Relaxed structures from a DFT study of AlI3 adsorbed on Al-terminated γ-TiAl(110) precovered with 7.3 Br per nm²

They can include metastable forms and reference structures, such as a clean host or a free molecule. Learned potentials proposed many of the starting structures, and made any amorphous part.

A slab (Al49Br10I3Ti36), relaxed in rev-vdW-DF2 with the first 48 atoms held:
98
Lattice="12.1905 0 0 -4.0635 11.2331 0 0 0 27.5" pbc="T T F"
Al 0 1.404 6
Al 4.064 1.404 6
Al 8.127 1.404 6
Al 0 4.212 6
Al 4.064 4.212 6
Al 8.127 4.212 6
Al 0 7.021 6
Al 4.064 7.021 6
Al 8.127 7.021 6
Al 0 9.829 6
Al 4.064 9.829 6
Al 8.127 9.829 6
Ti 2.032 0 7.404
Ti 6.095 0 7.404
Ti 10.159 0 7.404
Ti 2.032 2.808 7.404
Ti 6.095 2.808 7.404
Ti 10.159 2.808 7.404
Ti -2.032 5.617 7.404
Ti 2.032 5.617 7.404
Ti 6.095 5.617 7.404
Ti -2.032 8.425 7.404
Ti 2.032 8.425 7.404
Ti 6.095 8.425 7.404
Al 0 1.404 8.808
Al 4.064 1.404 8.808
Al 8.127 1.404 8.808
Al 0 4.212 8.808
Al 4.064 4.212 8.808
Al 8.127 4.212 8.808
Al 0 7.021 8.808
Al 4.064 7.021 8.808
Al 8.127 7.021 8.808
Al 0 9.829 8.808
Al 4.064 9.829 8.808
Al 8.127 9.829 8.808
Ti 2.032 0 10.212
Ti 6.095 0 10.212
Ti 10.159 0 10.212
Ti 2.032 2.808 10.212
Ti 6.095 2.808 10.212
Ti 10.159 2.808 10.212
Ti -2.032 5.617 10.212
Ti 2.032 5.617 10.212
Ti 6.095 5.617 10.212
Ti -2.032 8.425 10.212
Ti 2.032 8.425 10.212
Ti 6.095 8.425 10.212
Al 8.137 1.413 11.575
Al 4.05 4.176 11.642
Al 8.124 4.237 11.572
Al 0.02 7.013 11.626
Al 4.07 7.006 11.581
Al 8.098 7.069 11.587
Al 4.064 9.824 11.579
Al 0.013 1.423 11.724
Al 4.051 1.364 11.697
Al 0.019 4.212 11.712
Al 0.006 9.823 11.696
Al 8.11 9.859 11.682
Ti 6.163 2.794 12.93
Ti 6.042 5.628 12.928
Ti 10.084 5.707 12.919
Ti 10.099 0.025 12.992
Ti 10.063 2.876 13.046
Ti 2.125 5.638 12.994
Ti -2.062 8.426 13.004
Ti 2.133 8.384 13.026
Ti 6.018 8.443 12.987
Ti 2.105 11.213 13.01
Ti 2.101 2.768 13.134
Ti -2.058 11.189 13.097
Al 0.093 7.128 14.334
Al 7.904 7.063 14.348
Al 8.107 1.439 14.436
Al 8.049 4.244 14.385
Al 4.093 9.836 14.425
Al 4.229 7.034 14.45
Al 4.739 4.217 14.723
Al 4.892 1.39 14.838
Al 7.194 9.771 14.934
Al 11.131 1.37 14.963
Al 1.094 9.785 15.047
Al -1.157 4.137 15.108
Br 2.125 4.437 15.249
Br 2.314 1.287 15.326
Br -2.302 9.416 15.306
Br 7.931 5.635 16.505
Br 8.095 0.2 16.618
Br -0.557 6.052 16.578
Br 5.042 2.916 16.897
Br 3.79 7.084 17.1
Br -0.809 2.417 17.154
Br 0.641 9.726 17.319
I 7.179 9.403 17.718
Al 5.208 7.968 18.84
I 6.289 6.065 20.045
I 3.847 9.571 20.181

A slab (Al49Br10I3Ti36), relaxed in rev-vdW-DF2 with the first 48 atoms held:
98
Lattice="12.1905 0 0 -4.0635 11.2331 0 0 0 27.5" pbc="T T F"
Al 0 1.404 6
Al 4.064 1.404 6
Al 8.127 1.404 6
Al 0 4.212 6
Al 4.064 4.212 6
Al 8.127 4.212 6
Al 0 7.021 6
Al 4.064 7.021 6
Al 8.127 7.021 6
Al 0 9.829 6
Al 4.064 9.829 6
Al 8.127 9.829 6
Ti 2.032 0 7.404
Ti 6.095 0 7.404
Ti 10.159 0 7.404
Ti 2.032 2.808 7.404
Ti 6.095 2.808 7.404
Ti 10.159 2.808 7.404
Ti -2.032 5.617 7.404
Ti 2.032 5.617 7.404
Ti 6.095 5.617 7.404
Ti -2.032 8.425 7.404
Ti 2.032 8.425 7.404
Ti 6.095 8.425 7.404
Al 0 1.404 8.808
Al 4.064 1.404 8.808
Al 8.127 1.404 8.808
Al 0 4.212 8.808
Al 4.064 4.212 8.808
Al 8.127 4.212 8.808
Al 0 7.021 8.808
Al 4.064 7.021 8.808
Al 8.127 7.021 8.808
Al 0 9.829 8.808
Al 4.064 9.829 8.808
Al 8.127 9.829 8.808
Ti 2.032 0 10.212
Ti 6.095 0 10.212
Ti 10.159 0 10.212
Ti 2.032 2.808 10.212
Ti 6.095 2.808 10.212
Ti 10.159 2.808 10.212
Ti -2.032 5.617 10.212
Ti 2.032 5.617 10.212
Ti 6.095 5.617 10.212
Ti -2.032 8.425 10.212
Ti 2.032 8.425 10.212
Ti 6.095 8.425 10.212
Al 8.108 1.366 11.633
Al 0.022 1.454 11.634
Al 8.136 4.195 11.584
Al 8.114 7.037 11.577
Al -0.001 9.837 11.627
Al 4.063 9.81 11.594
Al 8.112 9.849 11.575
Al 4.09 1.403 11.707
Al 0 4.231 11.698
Al 4.063 4.199 11.69
Al -0.006 7.017 11.683
Al 4.072 7.01 11.686
Ti 10.261 0.07 12.931
Ti -2.055 11.202 12.919
Ti 2.036 2.786 13.025
Ti 2.051 5.605 13.037
Ti 6.184 5.575 12.979
Ti 10.03 5.653 12.98
Ti -2.134 8.436 13.002
Ti 2.026 8.444 12.976
Ti 6.135 8.439 13.005
Ti 6.16 2.801 13.058
Ti 10.111 2.83 13.059
Ti 1.952 11.17 13.268
Al 4.135 9.967 14.196
Al 8.078 9.915 14.286
Al 8.125 1.411 14.431
Al 8.22 4.224 14.432
Al 7.998 7.032 14.388
Al -0.159 9.712 14.372
Al 4.624 6.672 14.73
Al 4.755 1.62 14.934
Al -0.842 4.044 14.972
Br 2.272 1.101 15.162
Br 1.696 4.168 15.183
Br 2.156 7.256 15.19
Al 10.895 1.26 15.275
Al 5.649 4.18 15.334
Al -1.819 7.687 15.545
Br 5.268 8.725 15.969
Al 2.022 10.652 15.965
Br 8.837 0.92 16.814
Br -0.911 5.688 16.826
Br 7.698 4.161 16.869
Br 8.236 7.57 16.896
Br 4.406 5.348 17.078
Br -0.178 2.025 17.269
I -0.891 9.484 17.253
I 5.006 1.571 17.63
I 2.683 9.387 18.158

A slab (Al49Br10I3Ti36), relaxed in rev-vdW-DF2 with the first 48 atoms held:
98
Lattice="12.1905 0 0 -4.0635 11.2331 0 0 0 27.5" pbc="T T F"
Al 0 1.404 6
Al 4.064 1.404 6
Al 8.127 1.404 6
Al 0 4.212 6
Al 4.064 4.212 6
Al 8.127 4.212 6
Al 0 7.021 6
Al 4.064 7.021 6
Al 8.127 7.021 6
Al 0 9.829 6
Al 4.064 9.829 6
Al 8.127 9.829 6
Ti 2.032 0 7.404
Ti 6.095 0 7.404
Ti 10.159 0 7.404
Ti 2.032 2.808 7.404
Ti 6.095 2.808 7.404
Ti 10.159 2.808 7.404
Ti -2.032 5.617 7.404
Ti 2.032 5.617 7.404
Ti 6.095 5.617 7.404
Ti -2.032 8.425 7.404
Ti 2.032 8.425 7.404
Ti 6.095 8.425 7.404
Al 0 1.404 8.808
Al 4.064 1.404 8.808
Al 8.127 1.404 8.808
Al 0 4.212 8.808
Al 4.064 4.212 8.808
Al 8.127 4.212 8.808
Al 0 7.021 8.808
Al 4.064 7.021 8.808
Al 8.127 7.021 8.808
Al 0 9.829 8.808
Al 4.064 9.829 8.808
Al 8.127 9.829 8.808
Ti 2.032 0 10.212
Ti 6.095 0 10.212
Ti 10.159 0 10.212
Ti 2.032 2.808 10.212
Ti 6.095 2.808 10.212
Ti 10.159 2.808 10.212
Ti -2.032 5.617 10.212
Ti 2.032 5.617 10.212
Ti 6.095 5.617 10.212
Ti -2.032 8.425 10.212
Ti 2.032 8.425 10.212
Ti 6.095 8.425 10.212
Al 8.146 1.395 11.579
Al 8.128 4.218 11.562
Al 0.001 7.047 11.617
Al 4.076 6.985 11.612
Al 8.087 7.069 11.562
Al 4.082 9.817 11.585
Al 0.018 1.429 11.719
Al 4.054 1.373 11.708
Al 0.003 4.221 11.694
Al 4.061 4.172 11.668
Al -0.004 9.817 11.714
Al 8.116 9.878 11.66
Ti 6.199 2.769 12.94
Ti 6.092 5.599 12.93
Ti 10.052 5.745 12.884
Ti 10.148 0.03 13.008
Ti 10.076 2.843 13.034
Ti 2.063 5.626 12.993
Ti 2.138 8.373 13.009
Ti 6.069 8.436 12.991
Ti -2.16 8.452 13.035
Ti 2.106 11.173 13.006
Ti 2.06 2.814 13.126
Ti -2.039 11.217 13.121
Al 0.053 7.114 14.327
Al 8.147 1.411 14.432
Al 8.124 4.223 14.402
Al 7.945 7.028 14.381
Al 4.135 9.8 14.428
Al 4.828 4.153 14.741
Al -0.802 4.32 14.715
Al 4.512 7.011 14.663
Al 5.098 1.355 14.911
Al 11.353 1.468 14.921
Al 7.368 9.812 14.85
Al 1.171 9.731 15.106
Br 1.802 1.411 15.327
Br 2.339 4.523 15.27
Br -1.999 9.503 15.316
Br 7.966 5.551 16.536
Br 8.11 0.037 16.579
Br -0.457 5.881 16.594
Br 4.941 2.667 16.972
Br 4.197 6.988 16.987
Br 7.201 9.308 17.348
Br 0.952 9.402 17.381
I 11.076 2.097 17.639
Al 7.742 11.108 18.902
I -1.98 11.213 19.205
I 6.194 10.788 20.82

A slab (Al49Br10I3Ti36), relaxed in rev-vdW-DF2 with the first 48 atoms held:
98
Lattice="12.1905 0 0 -4.0635 11.2331 0 0 0 27.5" pbc="T T F"
Al 0 1.404 6
Al 4.064 1.404 6
Al 8.127 1.404 6
Al 0 4.212 6
Al 4.064 4.212 6
Al 8.127 4.212 6
Al 0 7.021 6
Al 4.064 7.021 6
Al 8.127 7.021 6
Al 0 9.829 6
Al 4.064 9.829 6
Al 8.127 9.829 6
Ti 2.032 0 7.404
Ti 6.095 0 7.404
Ti 10.159 0 7.404
Ti 2.032 2.808 7.404
Ti 6.095 2.808 7.404
Ti 10.159 2.808 7.404
Ti -2.032 5.617 7.404
Ti 2.032 5.617 7.404
Ti 6.095 5.617 7.404
Ti -2.032 8.425 7.404
Ti 2.032 8.425 7.404
Ti 6.095 8.425 7.404
Al 0 1.404 8.808
Al 4.064 1.404 8.808
Al 8.127 1.404 8.808
Al 0 4.212 8.808
Al 4.064 4.212 8.808
Al 8.127 4.212 8.808
Al 0 7.021 8.808
Al 4.064 7.021 8.808
Al 8.127 7.021 8.808
Al 0 9.829 8.808
Al 4.064 9.829 8.808
Al 8.127 9.829 8.808
Ti 2.032 0 10.212
Ti 6.095 0 10.212
Ti 10.159 0 10.212
Ti 2.032 2.808 10.212
Ti 6.095 2.808 10.212
Ti 10.159 2.808 10.212
Ti -2.032 5.617 10.212
Ti 2.032 5.617 10.212
Ti 6.095 5.617 10.212
Ti -2.032 8.425 10.212
Ti 2.032 8.425 10.212
Ti 6.095 8.425 10.212
Al -0.011 1.411 11.548
Al 4.068 4.199 11.641
Al -0.004 4.27 11.585
Al 4.08 6.973 11.621
Al 8.113 6.985 11.636
Al 8.117 9.775 11.575
Al 4.066 9.851 11.611
Al 4.08 1.422 11.716
Al 8.134 1.424 11.659
Al 8.155 4.228 11.651
Al -0.015 7.081 11.652
Al -0.015 9.829 11.73
Ti 1.873 2.834 12.915
Ti 6.125 11.198 12.869
Ti 1.935 0 12.961
Ti 10.241 2.853 12.992
Ti -1.988 5.607 13.02
Ti 6.147 5.615 13.049
Ti 2.226 8.42 12.974
Ti 6.083 8.386 13.038
Ti 6.118 0.033 13.056
Ti 6.211 2.894 13.061
Ti -2.214 8.352 13.142
Ti 1.885 5.704 13.187
Al 3.841 4.256 14.288
Al -0.079 1.416 14.366
Al 4.128 7.005 14.447
Al 0.009 7.247 14.362
Al 8.035 9.906 14.416
Al 8.734 1.312 14.494
Al 0.005 4.162 14.467
Al -0.813 9.861 14.823
Al 4.958 9.85 14.892
Al 2.901 1.356 15.032
Br 1.808 9.64 15.139
Al 9.331 3.837 15.212
Br 6.395 1.491 15.259
Br 9.546 6.718 15.295
Al 6.995 7.47 15.262
Br 6.842 4.683 15.358
Al 1.798 5.858 15.905
Br 11.917 0.178 16.528
Br 3.915 3.106 16.516
Br -0.858 11.014 17.046
Br 4.486 10.441 17.113
I 0.505 3.865 17.224
I 3.895 6.666 17.295
I 0.122 7.528 17.321
Br 9.145 3.353 17.485
Br 7.262 7.745 17.557

A slab (Al49Br10I3Ti36), relaxed in rev-vdW-DF2 with the first 48 atoms held:
98
Lattice="12.1905 0 0 -4.0635 11.2331 0 0 0 27.5" pbc="T T F"
Al 0 1.404 6
Al 4.064 1.404 6
Al 8.127 1.404 6
Al 0 4.212 6
Al 4.064 4.212 6
Al 8.127 4.212 6
Al 0 7.021 6
Al 4.064 7.021 6
Al 8.127 7.021 6
Al 0 9.829 6
Al 4.064 9.829 6
Al 8.127 9.829 6
Ti 2.032 0 7.404
Ti 6.095 0 7.404
Ti 10.159 0 7.404
Ti 2.032 2.808 7.404
Ti 6.095 2.808 7.404
Ti 10.159 2.808 7.404
Ti -2.032 5.617 7.404
Ti 2.032 5.617 7.404
Ti 6.095 5.617 7.404
Ti -2.032 8.425 7.404
Ti 2.032 8.425 7.404
Ti 6.095 8.425 7.404
Al 0 1.404 8.808
Al 4.064 1.404 8.808
Al 8.127 1.404 8.808
Al 0 4.212 8.808
Al 4.064 4.212 8.808
Al 8.127 4.212 8.808
Al 0 7.021 8.808
Al 4.064 7.021 8.808
Al 8.127 7.021 8.808
Al 0 9.829 8.808
Al 4.064 9.829 8.808
Al 8.127 9.829 8.808
Ti 2.032 0 10.212
Ti 6.095 0 10.212
Ti 10.159 0 10.212
Ti 2.032 2.808 10.212
Ti 6.095 2.808 10.212
Ti 10.159 2.808 10.212
Ti -2.032 5.617 10.212
Ti 2.032 5.617 10.212
Ti 6.095 5.617 10.212
Ti -2.032 8.425 10.212
Ti 2.032 8.425 10.212
Ti 6.095 8.425 10.212
Al 8.142 1.433 11.568
Al 4.056 4.17 11.627
Al 8.13 4.247 11.595
Al 0.007 7 11.642
Al 4.075 6.998 11.57
Al 8.107 7.043 11.637
Al 4.072 9.834 11.561
Al 0.009 1.448 11.715
Al 4.05 1.353 11.687
Al 0.011 4.22 11.744
Al 0.006 9.815 11.707
Al 8.101 9.852 11.657
Ti 10.108 0.063 12.942
Ti 6.137 2.791 12.91
Ti 2.158 5.619 12.968
Ti 6.051 5.626 12.993
Ti 10.092 5.679 13.004
Ti -2.092 8.446 12.989
Ti 2.181 8.403 12.997
Ti 5.997 8.408 12.973
Ti 2.123 11.223 12.985
Ti 2.109 2.77 13.11
Ti 10.056 2.886 13.102
Ti -2.071 11.184 13.076
Al 7.951 4.29 14.332
Al 0.193 7.192 14.292
Al 8.102 1.441 14.42
Al 4.122 9.845 14.403
Al 7.547 9.798 14.48
Al 4.186 7.043 14.578
Al 4.694 4.207 14.72
Al 4.911 1.376 14.823
Al 11.246 1.34 14.935
Al 7.206 7.016 14.922
Al 1.171 9.791 15.04
Br 2.107 4.416 15.21
Br 2.364 1.248 15.303
Al 10.527 3.999 15.431
Br -2.346 9.315 15.353
Br -0.676 6.11 16.364
Br 8.119 0.024 16.571
Br 5.07 2.903 16.882
Br 3.886 7.066 16.923
Br 7.728 7.072 17.183
Br 11.713 0.54 17.338
Br 0.598 9.725 17.287
I 9.315 3.593 17.887
Al 11.355 2.298 18.997
I 1.216 3.717 19.009
I 10.51 1.206 21.057

A slab (Al48Br10Ti36), relaxed in rev-vdW-DF2 with the first 48 atoms held:
94
Lattice="12.1905 0 0 -4.0635 11.2331 0 0 0 27.5" pbc="T T F"
Al 0 1.404 6
Al 4.064 1.404 6
Al 8.127 1.404 6
Al 0 4.212 6
Al 4.064 4.212 6
Al 8.127 4.212 6
Al 0 7.021 6
Al 4.064 7.021 6
Al 8.127 7.021 6
Al 0 9.829 6
Al 4.064 9.829 6
Al 8.127 9.829 6
Ti 2.032 0 7.404
Ti 6.095 0 7.404
Ti 10.159 0 7.404
Ti 2.032 2.808 7.404
Ti 6.095 2.808 7.404
Ti 10.159 2.808 7.404
Ti -2.032 5.617 7.404
Ti 2.032 5.617 7.404
Ti 6.095 5.617 7.404
Ti -2.032 8.425 7.404
Ti 2.032 8.425 7.404
Ti 6.095 8.425 7.404
Al 0 1.404 8.808
Al 4.064 1.404 8.808
Al 8.127 1.404 8.808
Al 0 4.212 8.808
Al 4.064 4.212 8.808
Al 8.127 4.212 8.808
Al 0 7.021 8.808
Al 4.064 7.021 8.808
Al 8.127 7.021 8.808
Al 0 9.829 8.808
Al 4.064 9.829 8.808
Al 8.127 9.829 8.808
Ti 2.032 0 10.212
Ti 6.095 0 10.212
Ti 10.159 0 10.212
Ti 2.032 2.808 10.212
Ti 6.095 2.808 10.212
Ti 10.159 2.808 10.212
Ti -2.032 5.617 10.212
Ti 2.032 5.617 10.212
Ti 6.095 5.617 10.212
Ti -2.032 8.425 10.212
Ti 2.032 8.425 10.212
Ti 6.095 8.425 10.212
Al 8.137 1.413 11.573
Al 4.053 4.165 11.645
Al 8.128 4.231 11.573
Al 0.014 7.034 11.633
Al 4.061 6.983 11.592
Al 8.104 7.079 11.585
Al 4.066 9.82 11.578
Al 0.008 1.438 11.698
Al 4.071 1.367 11.676
Al 0.01 4.213 11.711
Al 0.006 9.809 11.707
Al 8.114 9.857 11.673
Ti 6.178 2.78 12.938
Ti 6.053 5.605 12.925
Ti 10.08 5.764 12.901
Ti 10.114 0.058 12.983
Ti 2.093 5.589 13.02
Ti 2.143 8.35 13.018
Ti 6.019 8.419 12.973
Ti -2.047 11.229 13.012
Ti 2.108 11.19 13.001
Ti 2.107 2.747 13.119
Ti 10.065 2.857 13.059
Ti -2.104 8.474 13.171
Al 8.112 1.424 14.441
Al 8.096 4.241 14.399
Al 7.866 7.035 14.375
Al 0.066 7.065 14.369
Al 4.1 9.807 14.429
Al 7.604 9.86 14.514
Al 4.312 7.011 14.587
Al 4.908 1.355 14.835
Al 4.799 4.178 14.76
Al -0.926 4.294 14.844
Al 11.135 1.442 15.036
Al 1.083 9.747 15.025
Br 2.349 1.117 15.284
Br 2.226 4.348 15.262
Br -2.556 9.13 15.74
Br 7.948 5.635 16.52
Br 8.17 0.009 16.578
Br -0.457 5.815 16.69
Br 5.075 2.814 16.913
Br 4.144 6.998 16.939
Br -0.586 1.627 17.306
Br 0.613 9.7 17.291
